DFT results

Crystal; Symmetry; Theory; R at λ = 450 nm [%]; R at λ = 550 nm [%]; R at λ = 633 nm [%]; R at λ = 650 nm [%]
Au2 Bi1 Ca1 Sb1; P21/m, No. 11; r²SCAN+rVV10; 53; 55; 54; 54
Cu6 Hf2 Mg1; P6/mmm, No. 191; r2SCAN meta-GGA; 50; 57; 68; 69
Sr2Ag12Al5; R-3m; r2SCAN meta-GGA; 64; 71; 76; 76
Rh4PtIn5; P4/mmm; r2SCAN meta-GGA; 42; 46; 49; 50